La<sub>6</sub>SbS<sub>4</sub> (space group Cmcm) by r2SCAN+rVV10 -> calculated band gap 0.0 eV
LaCrPuO<sub>6</sub> (space group P-31c) by HSE06 -> calculated band gap 1.9 eV
tetragonal LaCeAl2O6 (space group P4/mmm) by HSE06 -> calculated band gap 3.3 eV
Hg<sub>2</sub>SeO<sub>2</sub>F<sub>2</sub> (space group P2/c) by HSE06 -> calculated band gap 4.3 eV